Task: estimate the LAK on r2SCAN geometries result for an O atom (bonded to 3 In and 1 Ga; 3.76 Å from the defect) at an O vacancy (charge 0; the missing O was bonded to 3 In and 1 Ga; nearest metals Ga at 1.8 Å, In at 2.0 Å, In at 2.3 Å, In at 2.6 Å and Ga at 3.6 Å) in InGaZnO4 in the amorphous phase (remark: such values missed their lab check; a learned potential made the glass; it may ionize in a larger cell).
Answer: ¹⁷O NMR quadrupolar coupling parameter C_Q -2.07 MHz